formula; case; theory; remark; result
gaseous MnCp2; -; r2SCAN-D4//ωB97X-D3(BJ); a ground state's spin is unsure; energy of the doublet relative to the sextet -11.2 kJ/mol
gaseous Fe(hfac)3; hfac: hexafluoroacetylacetonato; PBE0-D3(BJ); a ground state's spin is unsure; "energy of the doublet relative to the sextet 66.2 kJ/mol; energy of the quartet relative to the sextet 80.8 kJ/mol"
gaseous Fe(guan)3; guan: N,N'-diisopropyl-2-dimethylamidoguanidinato; PBE0-D3(BJ); a ground state's spin is unsure; "energy of the doublet relative to the sextet 68.7 kJ/mol; energy of the quartet relative to the sextet 69.4 kJ/mol"